orthorhombic Sn2SiGeO8 (Immm) by rigid-ion Morse (force field) (remark: doubtful: the cell and its end members may not have kept one structure) -> formation energy referenced to the Immm phases of SnGeO4 and SnSiO4 -2.209 meV/atom
orthorhombic Sn4Si3GeO16 (Imm2) by r2SCAN+rVV10 (remark: doubtful: the cell and its end members may not have kept one structure) -> formation energy referenced to the Immm phases of SnGeO4 and SnSiO4 -5.991 meV/atom